Computed values

- chalcopyrite AgAlSe2 in I-42d, -1.5% (100) biaxial strain: PBE theoretical band gap Eg 1.13 eV [measured: unstrained AgAlSe2 (chalcopyrite, I-42d): band gap = 2.55 eV]
- TiTa2Si6 in C222: rSCAN theoretical band gap Eg 0.00 eV
- orthorhombic TiPdSi2 in Pmc21, uniaxial ε_[001] = -3.6%, ε⊥ = 0: PBE theoretical band gap Eg 0.00 eV
- monoclinic Mg3Cd3S4Se2 in Cm: AM05 theoretical band gap Eg 0.59 eV